Relaxed structures from a DFT study of the aqueous equilibrium [Ca(C2O4)(H2O)6] ⇌ [Ca(C2O4)(OH)(H2O)5]⁻ + H⁺; ligand, in any protonation state: oxalate

They can include metastable forms and fragments. Learned potentials proposed many of the starting structures.

A dissolved species (2 C, 1 Ca, 13 H and 11 O atoms, charge -1, singlet), relaxed in B3LYP-D4 in a continuum of water:
27
pbc="F F F"
Ca 0.447 -0.281 -0.178
O -1.888 -0.388 0.289
C -2.581 0.663 0.426
O -3.034 1.362 -0.514
C -2.818 1.15 1.876
O -1.769 1.481 2.516
O -3.989 1.189 2.307
O -0.667 1.124 -1.993
O 0.199 -1.71 -2.374
O 0.671 -2.675 -0.068
O 0.322 1.993 0.782
O 2.666 -1.279 0.729
O 0.24 -0.491 2.322
O 2.253 0.767 -1.448
H -1.591 1.256 -1.677
H -0.743 0.487 -2.721
H 0.972 -1.791 -2.952
H 0.359 -2.347 -1.605
H 0.105 -3.238 0.476
H 0.122 2.724 0.179
H -0.41 1.99 1.447
H 2.054 -2.053 0.514
H 3.417 -1.36 0.122
H -0.467 0.146 2.57
H 1.003 -0.254 2.87
H 3.093 0.315 -1.616
H 2.036 1.221 -2.278

A dissolved species (2 C, 1 Ca, 9 H and 9 O atoms, charge -1, singlet), relaxed in B3LYP-D4 in a continuum of water:
21
pbc="F F F"
Ca -0.204 -0.068 -0.029
O 1.691 -1.052 0.965
C 2.843 -0.556 0.775
O 3.914 -0.986 1.243
C 2.885 0.726 -0.147
O 3.988 1.263 -0.366
O 1.763 1.111 -0.598
O -1.528 -0.949 1.761
O -1.057 1.641 -1.502
O 0.184 -1.73 -1.716
O -0.587 1.438 1.93
O -2.591 -0.879 -0.562
H -1.25 2.143 1.911
H -2.448 -1.047 0.424
H -1.32 -1.71 2.318
H -0.4 -1.925 -2.466
H -1.982 1.8 -1.741
H -1.076 0.594 2.178
H -3.315 -0.239 -0.621
H 1.069 -2.015 -1.993
H -0.577 2.442 -1.763

A dissolved species (2 C, 1 Ca, 11 H and 10 O atoms, charge -1, singlet), relaxed in B3LYP-D4 in a continuum of water:
24
pbc="F F F"
Ca -0.096 -0.47 -0.327
O 1.935 2.925 1.352
C 0.762 3.387 1.481
O 0.453 4.572 1.737
C -0.374 2.353 1.311
O -0.495 1.822 0.167
O -1.063 2.062 2.322
O -1.462 -2.611 -0.604
O 1.077 -2.548 -0.411
O -1.163 -0.626 1.834
O -1.718 0.202 -1.991
O 1.358 -0.849 -2.324
O 1.917 0.327 0.691
H -1.766 -2.878 -1.484
H -0.503 -2.917 -0.535
H 1.702 -2.933 0.217
H -1.998 -1.1 1.966
H -1.317 0.301 2.148
H -2.291 -0.405 -2.484
H -2.222 1.027 -1.91
H 0.988 -1.134 -3.172
H 1.491 -1.683 -1.78
H 2.023 1.286 0.952
H 2.765 -0.111 0.846

A dissolved species (2 C, 1 Ca, 7 H and 8 O atoms, charge -1, singlet), relaxed in B3LYP-D4 in a continuum of water:
18
pbc="F F F"
Ca 0.099 0.03 0.032
O -0.624 -1.521 -1.527
C 0.076 -1.725 -2.571
O -0.178 -2.539 -3.473
C 1.383 -0.844 -2.695
O 1.605 -0.056 -1.719
O 2.091 -0.971 -3.708
O 1.503 -0.856 1.796
O -0.82 2.239 -0.36
O 0.117 1.419 1.969
O -1.754 -0.423 1.56
H 1.135 -0.063 2.268
H -0.632 2.294 0.619
H 0.566 2.091 2.498
H -2.677 -0.209 1.357
H -1.764 2.428 -0.473
H -1.404 0.335 2.089
H 1.277 -1.629 2.336

A dissolved species with 12 outer waters (2 C, 1 Ca, 33 H and 21 O atoms, charge -1, singlet), relaxed in B3LYP-D4 in a continuum of water:
57
pbc="F F F"
Ca -0.181 0.057 -0.299
O 1.645 -0.812 0.941
C 2.794 -0.289 0.847
O 3.848 -0.756 1.329
C 2.864 1.06 0.046
O 3.923 1.704 0.054
O 1.787 1.384 -0.551
O -1.635 -1.434 0.648
O -1.377 1.276 -1.993
O 0.327 -1.395 -2.129
O -1.147 1.627 1.311
O -3.593 -1.418 -1.096
H -1.829 2.236 0.935
H -2.859 -1.436 -0.393
H -1.438 -2.373 0.807
H -0.498 -1.662 -2.605
H -2.354 1.198 -1.923
H -1.633 1.068 1.973
H -3.843 -0.476 -1.168
H 0.833 -2.229 -1.974
H -1.222 2.25 -1.99
O -2.968 3.314 0.123
H -2.347 3.733 -0.526
H -3.373 4.038 0.624
O 1.602 -3.507 1.108
H 2.435 -3.693 1.597
H 1.563 -2.516 1.11
O -2.37 -0.268 2.811
H -3.335 -0.194 2.813
H -2.135 -0.817 1.971
O -1.073 4.004 -1.673
H -0.192 4.11 -1.21
H -1.103 4.673 -2.373
O 4.033 -3.274 2.431
H 3.992 -2.36 2.054
H 4.815 -3.677 2.025
O 1.783 -3.67 -1.61
H 1.749 -3.71 -0.62
H 1.337 -4.476 -1.911
O -1.014 -4.309 1.234
H -0.047 -4.112 1.232
H -1.164 -4.81 0.418
O -4.119 1.354 -1.4
H -3.873 2.11 -0.815
H -4.715 1.718 -2.071
O 0.616 3.505 2.276
H 0.108 4.14 2.803
H -0.034 2.804 2.022
O 1.253 4.057 -0.376
H 1.032 4.024 0.584
H 1.532 3.127 -0.561
O 6.517 -0.147 1.085
H 5.54 -0.266 1.126
H 6.637 0.715 0.658
O -2.091 -2.024 -3.262
H -2.691 -1.783 -2.502
H -2.309 -1.395 -3.966

A dissolved species with 12 outer waters (2 C, 1 Ca, 37 H and 23 O atoms, charge -1, singlet), relaxed in B3LYP-D4 in a continuum of water:
63
pbc="F F F"
Ca 0.608 -0.395 0.106
O -1.775 -0.655 0.696
C -2.579 0.322 0.717
O -3.216 0.751 -0.274
C -2.742 1.064 2.073
O -1.663 1.33 2.688
O -3.9 1.343 2.447
O -0.8 0.61 -1.748
O 1.395 -2.279 -3.411
O 1.033 -2.43 -0.823
O 0.467 1.913 0.993
O 2.871 -0.655 1.048
O 0.35 -0.693 2.567
O 2.082 0.716 -1.526
H -1.751 0.569 -1.516
H -0.716 0.216 -2.653
H 2.267 -1.847 -3.463
H 1.225 -2.351 -2.409
H 0.494 -3.228 -0.685
H 0.193 2.55 0.292
H -0.27 1.878 1.646
H 3.435 -1.261 0.524
H 3.362 0.169 1.208
H -0.425 -0.12 2.74
H 1.06 -0.336 3.15
H 2.771 0.175 -1.983
H 1.598 1.164 -2.235
O -0.544 -0.643 -4.127
H 0.233 -1.252 -3.934
H -0.339 -0.176 -4.95
O -0.421 3.25 -1.221
H 0.154 3.749 -1.821
H -0.503 2.341 -1.604
O -3.161 3.552 -0.546
H -3.306 2.591 -0.41
H -2.219 3.597 -0.809
O -2.923 -1.878 -3.567
H -2.076 -1.459 -3.856
H -3.042 -2.636 -4.157
O -2.683 -2.718 -0.93
H -2.34 -1.951 -0.416
H -2.743 -2.406 -1.863
O -4.209 2.626 4.895
H -3.271 2.675 5.173
H -4.143 2.178 4.019
O 3.588 -2.668 -0.666
H 2.56 -2.701 -0.712
H 3.902 -3.576 -0.544
O -1.378 2.426 5.159
H -0.9 3.259 5.032
H -1.477 2.048 4.247
O 3.015 2.027 2.002
H 2.105 2.131 1.63
H 3.366 2.923 2.107
O 2.298 0.489 4.172
H 3.024 -0.113 4.394
H 2.66 1.076 3.465
O -0.854 -4.698 -0.551
H -0.808 -5.231 -1.359
H -1.548 -4.013 -0.736
O 3.876 -0.974 -2.724
H 4.779 -0.717 -2.958
H 3.953 -1.65 -2.001
